Simulation summary

| Formula | Symmetry | Theory | Result |
|---|---|---|---|
| Fe2IrPd | P4/mmm | DFT (r2SCAN) | unscreened plasma energy of free electrons 4.09 eV; least unscreened plasma energy over polarisations 3.25 eV; lowest plasmon 22.42 eV; sunlight absorbed by an opaque piece 36 %; daylight through a 10 nm film 9 %; width of hyperbolic range 0.00 eV |
| Zn8Pt3 | No. 12 | DFT (r2SCAN) | unscreened plasma energy of free electrons 5.91 eV; least unscreened plasma energy over polarisations 4.72 eV; lowest plasmon 15.38 eV; plasmonic quality −ε1/ε2 at 633 nm 0.13; sunlight absorbed by an opaque piece 35 %; daylight through a 10 nm film 26 % |
| GaCuYCa | No. 216 | DFT (r2SCAN) | unscreened plasma energy of free electrons 4.63 eV; lowest plasmon 11.70 eV; sunlight absorbed by an opaque piece 45 %; daylight through a 10 nm film 31 %; mean interband ε2 from 800 to 2500 nm 21 |
| ZnLa2Sr | No. 123 | DFT (r2SCAN) | unscreened plasma energy of free electrons 3.18 eV; least unscreened plasma energy over polarisations 2.92 eV; lowest plasmon 10.33 eV; plasmonic quality −ε1/ε2 at 633 nm 0.49; sunlight absorbed by an opaque piece 37 %; daylight through a 10 nm film 33 % |
| CaLaY2Bi4 | P2/m | r²SCAN+rVV10 | unscreened plasma energy of free electrons 2.70 eV; least unscreened plasma energy over polarisations 2.43 eV; lowest plasmon 12.97 eV; sunlight absorbed by an opaque piece 61 %; daylight through a 10 nm film 45 %; width of hyperbolic range 0.00 eV |
| PtRhCaSi2 | No. 119 | DFT (r2SCAN) | unscreened plasma energy of free electrons 4.17 eV; least unscreened plasma energy over polarisations 4.05 eV; lowest plasmon 17.81 eV; plasmonic quality −ε1/ε2 at 633 nm 0.38; sunlight absorbed by an opaque piece 43 %; daylight through a 10 nm film 37 % |
| Ni2ZnAl | P4/mmm | DFT (r2SCAN) | unscreened plasma energy of free electrons 6.34 eV; lowest plasmon 16.63 eV; plasmonic quality −ε1/ε2 at 633 nm 0.47; sunlight absorbed by an opaque piece 36 %; daylight through a 10 nm film 40 %; width of hyperbolic range 0.00 eV |
| YSb4Te7 | No. 164 | r²SCAN+rVV10 | unscreened plasma energy of free electrons 2.24 eV; least unscreened plasma energy over polarisations 1.35 eV; lowest plasmon 16.24 eV; sunlight absorbed by an opaque piece 45 %; daylight through a 10 nm film 12 %; width of hyperbolic range 0.00 eV |
| CaAgAuAl2 | Imm2 | DFT (r2SCAN) | unscreened plasma energy of free electrons 6.31 eV; least unscreened plasma energy over polarisations 5.47 eV; lowest plasmon 11.39 eV; plasmonic quality −ε1/ε2 at 633 nm 0.92; sunlight absorbed by an opaque piece 30 %; daylight through a 10 nm film 34 % |
| AuAgYCa | No. 216 | DFT (r2SCAN) | unscreened plasma energy of free electrons 5.60 eV; lowest plasmon 11.26 eV; plasmonic quality −ε1/ε2 at 633 nm 1.0; sunlight absorbed by an opaque piece 34 %; daylight through a 10 nm film 60 %; mean interband ε2 from 800 to 2500 nm 16 |
| SnPd3Ca2 | No. 166 | DFT (r2SCAN) | unscreened plasma energy of free electrons 4.00 eV; least unscreened plasma energy over polarisations 3.38 eV; lowest plasmon 8.53 eV; plasmonic quality −ε1/ε2 at 633 nm 0.80; sunlight absorbed by an opaque piece 36 %; daylight through a 10 nm film 38 % |
| Zn5Cu6Ti | No. 65 | DFT (r2SCAN) | unscreened plasma energy of free electrons 4.47 eV; least unscreened plasma energy over polarisations 3.46 eV; lowest plasmon 13.66 eV; plasmonic quality −ε1/ε2 at 633 nm 0.27; sunlight absorbed by an opaque piece 34 %; daylight through a 10 nm film 15 % |
| Cu2AgGeS4 | No. 121 | DFT (r2SCAN) | unscreened plasma energy of free electrons 2.49 eV; least unscreened plasma energy over polarisations 2.33 eV; lowest plasmon 1.32 eV; width of clear window above plasmon 0.00 eV; sunlight absorbed by an opaque piece 72 %; daylight through a 10 nm film 80 % |
| V2CSe2 | R-3m | r²SCAN+rVV10 | unscreened plasma energy of free electrons 1.91 eV; least unscreened plasma energy over polarisations 0.73 eV; lowest plasmon 7.94 eV; sunlight absorbed by an opaque piece 52 %; daylight through a 10 nm film 24 %; width of hyperbolic range 0.00 eV |
| Pt8LaCa3 | No. 160 | DFT (r2SCAN) | unscreened plasma energy of free electrons 4.18 eV; plasmonic quality −ε1/ε2 at 633 nm 0.18; sunlight absorbed by an opaque piece 39 %; daylight through a 10 nm film 26 %; width of hyperbolic range 0.00 eV; mean interband ε2 from 800 to 2500 nm 32 |
| AlGaRh4Co2 | No. 123 | DFT (r2SCAN) | unscreened plasma energy of free electrons 4.15 eV; least unscreened plasma energy over polarisations 4.06 eV; lowest plasmon 19.31 eV; sunlight absorbed by an opaque piece 43 %; daylight through a 10 nm film 17 %; width of hyperbolic range 0.00 eV |